A defect pair of an Al substitutional on Zr and a Sc substitutional on Zr in monoclinic ZrO2 [P21/c] (charge -1, spin 1/2, about C1 symmetry, nucleus: Zr with 7 O at 2.06 to 2.31 Å, 4.01 Å from the atom with the most spin) was studied in hybrid DFT (HSE06) (remark: this charge is never the stable one), where its quadrupolar coupling constant of ⁹¹Zr equals -36.7 MHz, its η_Q equals 0.68 and its Voronoi spin population of the atom equals 0.000 electrons.
Within DD-PBE0 on HSE06 geometries, a defect pair of a S substitutional on O and a Zr substitutional on Si in α-quartz SiO2 (charge +1, spin 1/2, about C1 symmetry, nucleus: Zr with 5 O at 1.90 to 2.57 Å and 1 S at 2.75 Å, part of the defect, 2.75 Å from the atom with the most spin) is found to have a quadrupolar coupling constant of ⁹¹Zr of -81.0 MHz and a Voronoi spin population of the atom of -0.011 electrons.
Within PBEsol on HSE06 geometries, a defect pair of a La substitutional on Zr and the H interstitial in zircon (ZrSiO4) (charge +2, spin 1, about C1 symmetry, nucleus: Zr with 8 O at 2.05 to 2.31 Å, 8.31 Å from the atom with the most spin) (remark: the defect's images may have set the spin's place) is found to have a quadrupolar coupling constant of ⁹¹Zr of -27.9 MHz and a Voronoi spin population of the atom of -0.010 electrons.
Within DD-PBE0 on HSE06 geometries, F on O's site next to Y on Zr's site in HfZrO4 [Pc] (polar orthorhombic phase, Hf and Zr in alternate (001) planes, charge -1, spin 1/2, on the O site with 1 Hf and 2 Zr at a mean 2.11 Å, about C1 symmetry, nucleus: Zr with 6 O at 2.11 to 2.40 Å and 1 F at 2.19 Å, with the most spin) (remark: not checked against measurements; this charge is never the stable one) is found to have a quadrupolar coupling constant of ⁹¹Zr of 22.8 MHz.
Within DD-PBE0 on HSE06 geometries, Y on La's site next to Zr on La's site in hexagonal La2O3 [P-3m1] (charge 0, spin 1/2, about Cs symmetry, nucleus: Zr with 5 O at 2.06 to 2.13 Å, part of the defect and with the most spin) (remark: this charge is never the stable one; the sign means little, as η is near 1) is found to have a quadrupolar coupling constant of ⁹¹Zr of -49.2 MHz.